Relaxed structures from a DFT study of the reaction SiH2I2* → SiHI2* + H* on Si-terminated NbSi2(10-12) precovered with 16.3 F per nm²

They can include metastable forms and reference structures, such as a clean host or a free molecule. Learned potentials proposed many of the starting structures, and made any amorphous part.

A slab (F25Nb27Si60), relaxed in rev-vdW-DF2 with the first 45 atoms held:
112
Lattice="14.3393 0 0 -4.658 10.7008 0 0 0 25" pbc="T T F"
Si 10.837 1.617 6
Si 6.56 2.243 6.037
Si -0.275 5.184 6
Si 9.787 5.81 6.037
Si 2.952 8.751 6
Si -1.325 9.377 6.037
Si 13.782 0.504 6.487
Si 2.67 4.071 6.487
Si 5.897 7.638 6.487
Nb 8.364 0.541 6.881
Si 4.105 1.081 6.863
Nb 11.592 4.108 6.881
Si 7.332 4.648 6.863
Nb 0.479 7.674 6.881
Si 10.559 8.215 6.863
Nb 0.284 2.986 7.313
Nb 3.511 6.553 7.313
Nb 6.738 10.12 7.313
Nb 1.702 0.082 7.744
Nb 4.929 3.648 7.744
Nb 8.156 7.215 7.744
Si 9.119 3.031 7.763
Si -1.993 6.598 7.763
Si 1.234 10.165 7.763
Si 12.238 1.901 8.138
Si 1.126 5.468 8.138
Si 4.353 9.035 8.138
Si 6.803 2.023 8.588
Si 2.526 2.649 8.626
Si 10.03 5.59 8.588
Si 5.753 6.216 8.626
Si -1.082 9.157 8.588
Si 8.981 9.783 8.626
Si 9.748 0.911 9.076
Si -1.364 4.478 9.076
Si 1.863 8.045 9.076
Nb 4.331 0.947 9.47
Si 0.071 1.487 9.451
Nb 7.558 4.514 9.47
Si 3.298 5.054 9.451
Nb 10.785 8.081 9.47
Si 6.525 8.621 9.451
Nb 10.589 3.393 9.901
Nb -0.523 6.96 9.901
Nb 2.704 10.526 9.901
Nb 11.983 0.511 10.271
Nb 0.88 4.05 10.332
Si 8.317 6.987 10.345
Si 5.12 3.408 10.351
Nb 4.084 7.614 10.377
Si -2.77 10.565 10.411
Si 11.421 5.885 10.725
Si 8.196 2.303 10.768
Si 0.329 9.428 10.781
Si 1.668 6.483 11.046
Si 2.776 2.391 11.23
Si 12.867 3.083 11.192
Si 5.996 6.02 11.197
Si 9.212 9.601 11.158
Si 4.957 10.17 11.219
Si 8.979 4.936 11.641
Si 5.773 1.33 11.692
Si -2.135 8.483 11.657
Nb 0.261 1.313 12.03
Nb 3.619 4.845 11.985
Nb 6.793 8.514 11.975
Si 10.351 1.823 12.09
Si -0.824 5.494 12.118
Si 2.465 9.241 12.115
Nb 6.73 3.832 12.449
Nb 9.866 7.406 12.388
Nb 3.505 0.234 12.562
Si 12.297 0.054 12.827
Nb 11.156 4.428 12.849
Nb 8.014 0.811 12.948
Si 1.348 4.112 12.909
Nb 0.142 7.942 12.913
Si 2.698 7.148 12.985
Si 12.375 2.233 13.577
F 4.662 3.75 13.591
F 7.792 7.312 13.558
F 0.791 2.725 13.727
F 5.473 8.378 13.737
F 3.714 6.284 13.999
F 9.807 8.915 14.145
Si -3.986 10.516 14.111
Si 7.232 5.745 14.212
Si 0.675 5.833 14.222
Si 4.013 2.221 14.29
Si 4.607 9.674 14.412
F -2.4 10.14 14.473
Si 8.177 3.187 14.595
F 9.767 3.755 14.567
Si 11.344 6.743 14.562
F -1.543 7.567 14.616
F 6.569 0.215 14.718
Si 0.357 10.32 14.671
F 8.688 1.625 14.944
F 11.914 5.205 14.91
F 0.757 8.727 14.986
F 12.624 2.352 15.165
F 2.859 2.896 15.182
F 8.492 5.829 15.227
F 6.033 6.208 15.154
F 5.252 2.282 15.332
F 3.649 8.802 15.374
F 5.739 10.234 15.405
F 0.181 0.301 15.549
F 0.289 5.642 15.764
F 10.763 7.175 15.979
F 7.663 3.512 16.074
F -0.237 10.628 16.126
